Formula, Symmetry, System, Theory, Remark, a_iso(⁹¹Zr) [MHz]
m-ZrO2, -, "defect pair of C substituting for O and Y substituting for Zr, charge 0, spin 1/2, on the O site with 3 Zr at a mean 2.09 Å, about C1 symmetry, nucleus: Zr with 7 O at 2.07 to 2.26 Å, 3.12 Å from the atom with the most spin", r²SCAN on HSE06 geometries, the isotropic part is numerically unsure by about 3 MHz; the isotropic part lacks core polarization; in a test radical the isotropic part was over 25% off the all-electron value, -7.24
HfZrO4, Pc, "Ga on Hf's site next to Sc on Hf's site, polar orthorhombic phase, Hf and Zr in alternate (001) planes, charge -1, spin 1/2, about C1 symmetry, nucleus: Zr with 7 O at 2.02 to 2.34 Å, 2.34 Å from the atom with the most spin", hybrid DFT (HSE06), this charge is never the stable one; the isotropic part is numerically unsure by about 3 MHz; the isotropic part lacks core polarization, 6.57